First-principles data

Within GGA-PBE, Li6SbBi in R-3m (-0.5% biaxial strain in the (0001) plane) is found to have a hole mass (harmonic mean over directions) of 0.210 m_e, an energy relative to the unstrained cell of 0.260 meV/atom and a mean in-plane stress, positive in tension of -0.459 GPa.
Within LDA, BaCaHf₂O₆ in Pmm2, no. 25 (remark: doubtful) is found to have a hole mass (harmonic mean over directions) of 1.647 m_e.
C₂SiTi in P6₃mc, no. 186 (+1.12% shear, axes [11̄00] and [0001]) was studied in GGA-PBE, where its hole mass (harmonic mean over directions) equals 0.597 m_e, its energy relative to the unstrained cell equals 0.252 meV/atom and its shear stress equals 0.606 GPa.
HfZrO₄ (hafnium zirconate) in Pc, no. 7 (ε_biax = -1.5% in the (001) plane) was studied in BLYP, where its hole mass (harmonic mean over directions) equals 2.012 m_e.